Relaxed structures from a DFT study of interstitial H in amorphous In-Sn oxide (In:Sn = 5:1)

They can include metastable forms and reference structures, such as a clean host or a free molecule. Learned potentials proposed many of the starting structures, and made any amorphous part.

A periodic cell (HIn50O95Sn10, charge -1), relaxed in HSE06:
156
Lattice="12.6309 0 0 0 12.6309 0 0 0 12.6309" pbc="T T T"
In 8.461 1.776 0.012
O 0.189 1.436 0.063
In 4.648 7.776 0.06
In 10.109 11.435 0.068
In 5.161 1.804 0.235
O 8.346 10.31 0.343
O 6.775 0.633 0.561
O 3.128 1.873 0.649
O 1.672 4.2 0.739
O 4.584 11.272 0.74
O 8.03 3.555 0.928
In 6.596 11.191 0.994
O 11.908 11.711 1.019
In 8.236 8.219 1.096
O 6.166 8.724 1.114
O 10.342 8.375 1.167
O 2.916 8.738 1.154
O 7.542 6.221 1.299
Sn 0.53 10.101 1.27
O 9.641 0.602 1.371
In 3.721 4.184 1.532
In 9.462 5.011 1.539
O 4.322 6.294 1.541
O 0.464 6.369 1.635
In 11.579 1.411 1.715
O 1.923 11.478 1.758
O 11.093 3.535 2.081
In 2.392 6.985 2.142
In 2.502 0.768 2.245
O 5.219 2.941 2.227
In 3.679 10.312 2.435
In 0.427 4.287 2.566
O 0.845 1.975 2.746
In 11.582 7.643 2.757
In 5.929 7.324 2.909
O 10.423 6.079 3.031
O 0.134 9.278 3.071
O 7.263 11.512 3.108
O 2.483 4.756 3.204
O 7.943 8.096 3.218
O 3.977 12.386 3.329
In 9.007 0.336 3.466
In 6.637 3.74 3.48
O 8.495 4.7 3.491
O 9.923 11.073 3.467
O 5.121 9.119 3.63
H 10.866 10.898 3.559
O 10.977 1.381 3.822
O 8.039 2.106 3.801
O 5.364 5.562 3.918
O 2.84 7.372 4.09
In 10.052 3.412 4.165
In 8.476 9.792 4.258
O 2.644 10.046 4.336
In 5.885 12.382 4.419
In 8.983 6.556 4.529
O 0.061 6.845 4.467
O 12.391 3.749 4.609
O 0.493 12.252 4.58
Sn 0.29 1.653 4.702
Sn 3.416 5.558 4.839
O 10.095 8.443 4.912
In 1.197 8.601 4.874
O 2.348 1.547 5.008
In 2.616 11.993 5.062
O 5.625 1.57 5.327
In 4.267 9.004 5.511
O 8.033 0.154 5.578
O 7.037 3.957 5.563
O 7.282 7.013 5.718
O 4.639 11.338 5.721
O 10.266 5.382 5.814
Sn 12.392 5.455 5.891
Sn 7.551 2.098 5.97
O 9.537 2.61 6.003
O 4.245 4.21 6.08
O 7.747 10.172 6.094
O 1.807 5.535 6.158
O 4.378 6.812 6.196
O 0.006 9.644 6.22
In 3.8 2.263 6.332
In 12.156 11.69 6.337
In 6.035 5.486 6.421
O 12.311 1.224 6.6
O 2.497 8.696 6.752
Sn 10.864 8.74 6.765
O 10.383 10.797 6.919
O 2.159 11.977 7.105
O 12.03 7.032 7.175
In 7.366 8.503 7.199
O 5.379 9.211 7.296
In 8.505 11.753 7.363
O 12.044 4.218 7.484
In 10.789 2.462 7.569
In 2.717 6.783 7.631
O 9.276 7.746 7.597
In 4.86 11.739 7.705
In 9.704 5.677 7.826
O 4.345 1.09 7.933
O 7.292 2.193 7.927
O 2.166 2.58 8.002
In 1.754 10.185 8.111
O 7.386 5.494 8.265
O 9.87 0.616 8.447
In 1.109 0.814 8.396
O 6.735 12.048 8.433
O 0.079 11.551 8.491
O 11.509 8.947 8.733
O 9.541 3.794 8.911
In 0.876 3.912 8.984
O 1.331 5.938 8.99
O 4.222 6.75 9.052
O 8.872 10.562 9.133
O 3.778 10.69 9.128
Sn 12.505 7.294 9.182
In 4.757 8.758 9.22
O 12.062 2.031 9.284
Sn 7.335 3.581 9.297
O 1.562 8.563 9.359
O 6.907 8.566 9.409
In 10.926 10.772 9.375
O 5.285 3.815 9.467
In 3.864 2.15 9.607
O 10.753 6.282 9.658
In 7.319 6.669 10.099
In 6.905 0.244 10.293
Sn 10.479 1.125 10.261
O 1.898 1.024 10.428
O 2.684 3.728 10.448
In 4.077 5.284 10.57
O 7.293 2.204 10.807
In 10.455 4.47 10.801
O 7.995 4.855 10.849
Sn 8.106 9.797 10.779
O 4.812 0.681 10.944
O 11.503 12.171 10.899
O 0.02 4.232 10.969
O 6.477 10.94 11.149
O 4.105 9.056 11.178
O 10.245 9.807 11.235
O 8.956 0.069 11.251
O 12.622 7.539 11.274
In 4.121 11.248 11.29
O 5.7 6.402 11.43
O 2.031 10.833 11.412
O 8.419 7.893 11.485
In 1.941 8.708 11.456
O 10.178 2.544 11.58
In 0.764 12.357 11.737
O 2.656 6.653 11.822
In 10.59 7.748 11.816
In 1.556 2.702 11.889
In 0.75 5.76 12.197
O 4.885 3.899 12.345
O 10.524 5.711 12.47
In 6.728 4.857 12.592

A periodic cell (In50O95Sn10), relaxed in r2SCAN:
155
Lattice="12.6309 0 0 0 12.6309 0 0 0 12.6309" pbc="T T T"
In 6.732 4.841 -0.001
In 10.186 11.361 0.043
O 0.177 1.213 0.061
In 8.448 1.751 0.085
In 4.753 7.73 0.089
In 5.178 1.856 0.264
O 8.388 10.34 0.372
O 12.169 11.094 0.493
O 3.148 1.962 0.744
O 1.6 4.194 0.744
O 6.779 0.7 0.772
O 4.614 11.294 0.813
O 8.037 3.562 0.994
In 6.647 11.242 1.022
In 8.232 8.261 1.126
O 10.343 8.455 1.147
O 6.147 8.792 1.188
O 2.622 8.918 1.237
O 9.812 0.489 1.338
O 7.479 6.269 1.342
Sn 1.057 10.279 1.357
In 3.662 4.24 1.53
In 9.428 5.077 1.575
O 0.418 6.423 1.607
O 4.271 6.417 1.615
In 11.607 1.621 1.675
O 2.124 11.725 2.026
O 11.061 3.641 2.08
In 2.316 7.061 2.187
O 5.168 3.004 2.281
In 2.687 1.036 2.52
In 0.392 4.41 2.605
In 3.874 10.443 2.589
O 0.863 2.153 2.74
In 11.546 7.736 2.736
O 0.343 9.2 2.876
In 5.963 7.362 2.997
O 10.411 6.146 3.054
O 7.342 11.519 3.14
O 2.459 4.84 3.219
O 7.984 8.172 3.253
In 9.041 0.362 3.447
O 4.161 12.47 3.441
O 8.446 4.774 3.527
In 6.608 3.738 3.561
O 5.195 9.181 3.726
O 11.008 1.477 3.806
O 8.097 2.148 3.816
O 5.369 5.594 3.985
O 10.102 11.312 4.002
O 2.898 7.434 4.109
In 9.995 3.466 4.209
In 8.564 9.916 4.254
O 0.072 6.866 4.426
O 2.666 10.084 4.351
O 0.586 12.359 4.387
O 12.37 3.813 4.644
In 8.968 6.626 4.562
In 5.985 12.405 4.577
Sn 0.307 1.742 4.691
In 1.214 8.607 4.848
O 2.41 1.599 4.923
Sn 3.414 5.609 4.876
O 10.159 8.491 4.894
In 2.608 12.009 5.121
O 5.634 1.704 5.325
In 11.603 11.629 5.427
In 4.252 9.038 5.576
O 7.926 0.206 5.654
O 7.097 4.03 5.656
O 10.251 5.419 5.823
O 7.256 7.085 5.76
O 4.624 11.375 5.793
Sn 12.385 5.494 5.908
Sn 7.531 2.151 6.078
O 9.519 2.626 6.053
O 4.239 4.263 6.136
O 12.589 9.804 6.072
O 7.75 10.204 6.099
O 1.794 5.575 6.187
O 4.359 6.873 6.265
In 3.813 2.303 6.37
O 12.249 1.096 6.514
In 6.019 5.542 6.48
O 2.399 8.701 6.707
Sn 10.862 8.786 6.77
O 10.423 10.865 7.015
O 12.074 7.101 7.162
O 2.173 11.904 7.172
In 7.363 8.575 7.253
O 5.335 9.296 7.366
In 8.422 11.776 7.404
O 11.994 4.255 7.52
In 10.832 2.419 7.552
O 9.304 7.771 7.624
In 2.675 6.822 7.698
In 9.675 5.648 7.844
In 4.699 11.705 7.812
In 1.329 10.111 7.922
O 4.357 1.114 7.962
O 2.091 2.534 7.963
O 7.293 2.144 8.059
In 1.037 0.731 8.296
O 7.399 5.502 8.308
O 9.843 0.577 8.439
O 6.632 12.009 8.478
O 11.724 9.085 8.653
O 9.537 3.753 8.973
In 0.828 3.854 9.04
O 1.291 5.896 9.057
O 4.193 6.777 9.12
O 8.814 10.511 9.075
O 0.317 11.527 9.148
Sn 12.487 7.29 9.191
O 1.645 8.483 9.238
O 12.034 1.98 9.286
In 4.728 8.8 9.275
In 10.876 10.881 9.285
Sn 7.282 3.599 9.376
O 6.88 8.583 9.434
O 3.757 10.727 9.373
O 5.223 3.821 9.458
In 3.774 2.108 9.647
O 10.711 6.366 9.697
In 7.33 6.694 10.129
In 6.816 0.31 10.28
Sn 10.32 1.213 10.258
O 1.917 0.984 10.435
O 2.609 3.684 10.502
In 4.039 5.25 10.597
Sn 8.074 9.836 10.782
In 10.397 4.499 10.851
O 8.031 4.881 10.9
O 4.772 0.697 11.039
O 7.14 2.29 10.958
O 12.562 4.202 10.995
O 11.234 12.24 10.952
O 10.211 9.784 11.126
O 8.776 0.143 11.221
O 6.453 10.969 11.238
O 0.025 7.618 11.299
In 2.049 8.572 11.277
O 4.137 9.026 11.287
O 5.713 6.372 11.439
In 4.117 11.239 11.415
In 0.638 12.195 11.372
O 8.362 7.923 11.542
O 10.154 2.567 11.678
In 10.562 7.78 11.79
O 2.662 6.607 11.875
O 1.907 10.61 11.913
In 1.529 2.577 11.983
In 0.695 5.734 12.195
O 4.845 3.962 12.372
O 10.529 5.769 12.503
